According to r²SCAN+rVV10, the etch step H2O2(g) → H2O (near the surface, with no covalent bond to it) + O (on its neighbour Si and the site's own Si), with the surface's Si-Si (the named bond) parted (the first reaction of H2O2 near the Si-Si back bond of (*Si)2SiF2; once the site has reacted with 1 HF) on Si(100)-(2×1), with one H on each dimer atom (1.18 nm² cell) (remark: this method missed its lab check on barriers; another bond may react more easily) has an activation barrier (from the adsorbed state) of 0.47 eV, a transition-state energy (relative to the separated reactants) of 0.12 eV, a reverse barrier of 5.76 eV and an overall barrier (largest rise from any state to a later one) of 0.47 eV.
At the RPBE//r²SCAN+rVV10 level, the reaction O-Mo(NMe2)3* → O-Mo(NMe2)(NMeCH2)* + HNMe2 (hydrogen transfer between ligands; following O-H* + Mo(NMe2)4 → O-Mo(NMe2)3* + HNMe2; the grafted Mo is bonded to one O of the surface) on α-cristobalite SiO2(101) with 4.9 single silanols per nm² (1.63 nm² cell) (remark: not checked against measurements; a spin crossing wasn't calculated) shows an activation barrier of 1.98 eV, a reverse barrier (from the adsorbed products) of 0.87 eV and an overall barrier (largest rise from any state to a later one, desorption included) of 1.98 eV.
According to rev-vdW-DF2//r²SCAN+rVV10, the reaction Br* + H* → HBr(g) (recombinative desorption) at the two atoms of one dimer (Ge-Br and Ge-H) on H/Si(001)-(2×1), H-covered everywhere but the reaction site (2.36 nm² supercell) (remark: r2SCAN+rVV10 missed its lab check on barriers; the saddle may be that of another motion) has an activation barrier of 1.74 eV, a reverse barrier (from the adsorbed products) of 0.06 eV and an overall barrier (largest rise from any state to a later one, desorption included) of 2.07 eV.
At the r²SCAN+rVV10 level, the reaction N-H* + Si(nPr)Cl3 → N-Si(nPr)Cl2* + HCl (Si(nPr)Cl3 = trichloro(propyl)silane) on a-Si3N4 surface bearing 4.3 NH2 groups and 4.3 NH groups per nm² (surface cell area 1.16 nm²) (remark: this method missed its lab check on barriers; its edge-sharing tetrahedra may be unusually reactive; one patch of a glass that a learned potential made; the slab has a lower form) shows an activation barrier (from the adsorbed state) of 0.53 eV and a transition-state energy (relative to the separated reactants) of -0.15 eV.
According to HSE06-D3(BJ)//r²SCAN+rVV10, the reaction O-H* + Zr(NEtMe)4 → O-Zr(NEtMe)3* + HNEtMe (first ligand exchange) on monoclinic ZrO2(-111) with a bridging hydroxyl coverage of 4.5 OH/nm² (1.33 nm² supercell) (remark: r2SCAN+rVV10 missed its lab check on barriers; crowded by its periodic images) has an activation barrier (from the adsorbed state) of 0.42 eV, a transition-state energy (relative to the separated reactants) of -2.24 eV and a reverse barrier (from the adsorbed products) of 0.99 eV.
At the rev-vdW-DF2//r²SCAN+rVV10 level, the reaction C4H9* + H2 → C4H10 + H* at a full inhibitor layer of butanethiol (bound by BuSH → C4H9* + S* + ½ H2; 2.7 per nm²) on bare W(110) (1.48 nm² cell) (remark: r2SCAN+rVV10 missed its lab check on layers' densities and losses; a higher saddle may lie on the way) shows an activation barrier (from the adsorbed state) of 0.16 eV, a transition-state energy (relative to the separated reactants) of 0.08 eV and a largest barrier from a minimum on the path itself of 1.04 eV.